ordered In₀.₈₇₅Ga₀.₁₂₅As (Pm), (001)-plane biaxial strain: -2.25%, cell clamped out of plane
functional: PBE
strain energy Es: 11.67 meV atom⁻¹
direction-averaged in-plane stress σip (positive for tension): -3.017 GPa

α-PbO2-type SnO₂, -2% biaxial strain parallel to (010)
functional: rigid-ion Morse (force field)
strain energy Es: 11.35 meV atom⁻¹
direction-averaged in-plane stress σip (positive for tension): -7.779 GPa

Sn₂Si₆C₅Ge₃ (P3m1)
functional: TPSS
N(E) within ~0.4 eV of EF: 0.171 states/eV per atom

Mn2GaAlO5 (P63/mmc)
functional: PBE+U
highest spin moment of any atom: 4.560 μB